Calculated properties

We ran a mean-field microkinetic model on rev-vdW-DF2 (worse than guessing on published processes) on the MoOCl₃/SiH₄ thermal ALD process for Mo on Mo(110) (doses: 10 Pa for 2 s then 100 Pa for 10 s, with 5 s purges) (remark: this model missed its lab check; some by-products' volatility is assumed; saturation is unsure, as dense layers rebuild the surface; no growth of Mo, with solid Si favoured; that may be false, as this functional puts deposition too far uphill) and found that its net GPC (Mo, 100 °C) is 0.00 atoms/nm².
When thermal ALD, film: MoSi₂, starting surface: tetragonal MoSi₂(112), Si-terminated, pulse sequence: MoF₅, SiH₃CH₃ (doses: 10 Pa for 2 s then 100 Pa for 10 s, with 5 s purges) is calculated with a mean-field microkinetic model on rev-vdW-DF2 (worse than guessing on published processes) (remark: this model missed its lab check; growth from the precursor alone may be false; saturation is unsure, as dense layers rebuild the surface; by-products leave only because the model's crowding weakens their binding; unlimited, CVD-like growth from an endless supply of gas, off the film's composition, with solid MoC favoured; the outcome rests on a by-product's vapour pressure, which is very unsure), the net GPC (Mo, 100 °C) is 2100 atoms/nm² and the net GPC (Si, 100 °C) is 0.00 atoms/nm².